Within r2SCAN+rVV10, triclinic C11H10N4 in P-1 is found to have a m*_h (13° off [110]) of 3.1 m_0 and a m*_h (23° off [1−10]) of 7.2 m_0.
Within DFT (r2SCAN), trigonal HgCrIO6 in P312 is found to have a ⟨V_Bader⟩(Hg) of 18.1 Å³, a ⟨V_Bader⟩(Cr) of 7.7 Å³, a ⟨V_Bader⟩(I) of 8.8 Å³ and a ⟨V_Bader⟩(O) of 13.1 Å³.
triclinic C14H28CoN2O16P4 in P-1 was studied in r2SCAN+rVV10, where its average net Bader charge per N atom equals -1.19 e, its average net Bader charge per H atom equals 0.33 e, its average net Bader charge per Co atom equals 1.49 e, its average net Bader charge per C atom equals 0.01 e, its average net Bader charge per P atom equals 3.86 e and its average net Bader charge per O atom equals -1.49 e.
hexagonal Ca3AuSn3Bi2 in P-62m was studied in r2SCAN+rVV10, where its bare Drude plasma energy equals 4.55 eV, its minimum principal-axis bare plasma energy ħω_p,min equals 3.57 eV, its energy of the lowest plasmon mode equals 11.46 eV, its solar absorptance of an opaque sample equals 41 %, its visible light transmission (VLT) through a 10 nm film equals 23 % and its hyperbolic window width equals 0.00 eV.
Within DFT (r2SCAN), hexagonal MgRh6GeAs3 in P-6m2 is found to have a modulus of rigidity of 60.6 GPa, a Young modulus of 165 GPa, a Poisson's ratio (μ) of 0.36, a volumetric mass density of 9.39 g/cm^3, a K of 191 GPa and a universal anisotropy index (5G_V/G_R + K_V/K_R − 6) of 0.25.
monoclinic CsRb2NpBr6 in P2_1/c was studied in r2SCAN+U, where its J_s equals 0.11 T.
Within DFT (r2SCAN), rhombohedral Dy2Cu12Ga5 in R-3m is found to have an electronic density of states at the Fermi level N(E_F) of 0.41 per eV per atom.
orthorhombic RhPdPt4 in Fddd was studied in DFT (r2SCAN), where its worst-axis ρ_0λ equals 7.45 ×10⁻¹⁶ Ω m² and its transport spin polarization equals 8 %.
Within DFT (r2SCAN), Ba5La in P2/m is found to have a ⟨V_Bader⟩(Ba) of 55.5 Å³ and a ⟨V_Bader⟩(La) of 81.9 Å³.
Ti8MnGa2 in Immm was studied in DFT (r2SCAN), where its Ti-3d N(E_F) per eV per Ti atom equals 0.68, its Mn-3d N(E_F) per eV per Mn atom equals 0.26, its Ga-4s N(E_F) per eV per Ga atom equals 0.006 and its Ga-4p N(E_F) per eV per Ga atom equals 0.13.
Within DFT (r2SCAN), orthorhombic MgCdS2 in Pmn2_1 is found to have an electron density-of-states effective mass of 0.24 m_0, an effective density of states in the conduction band at 300 K of 2.9e+18 per cm³, an energy difference between the first and second conduction bands of 1.49 eV, a hole effective mass of 0.95 m_0, a valence band DOS mass of 2.6 m_0 and an effective density of states in the valence band at 300 K of 1.1e+20 per cm³.
Within r2SCAN+rVV10, monoclinic C16H14Ag2CuN6 in C2/c is found to have a C–H nearest-neighbor distance of 1.08 Å, a C–N nearest-neighbor distance of 1.16 Å, a NN C–C separation of 1.38 Å, a Cu–N nearest-neighbor distance of 1.95 Å and an Ag–C nearest-neighbor distance of 2.03 Å.
orthorhombic Y3Ga5 in Pnma was studied in DFT (r2SCAN), where its average net Bader charge per Y atom equals 1.56 e and its average net Bader charge per Ga atom equals -0.94 e.
Within DFT (r2SCAN), monoclinic GaH2P3O10 in P2_1/c is found to have an electron effective mass m* of 0.55 m_0.
triclinic C12H14O10 in P-1 was studied in r2SCAN+rVV10, where its m_e* at 4° from the (100) plane normal equals 3.1 m_0, its electron effective mass at 9° from the normal to the ab plane equals 15 m_0 and its electron effective mass at 8° from the b axis equals 27 m_0.
orthorhombic RuCuZnAl in Pmmm was studied in DFT (r2SCAN), where its Ru 4d orbital occupancy per atom equals 7.9, its mean energy of the filled ruthenium 4d states measured from the Fermi level equals -2.58 eV, its Cu 3d orbital occupancy per atom equals 9.7, its mean energy of the filled copper 3d states measured from the Fermi level equals -3.78 eV, its Zn 3d orbital occupancy per atom equals 9.9 and its mean energy of the filled zinc 3d states measured from the Fermi level equals -7.66 eV.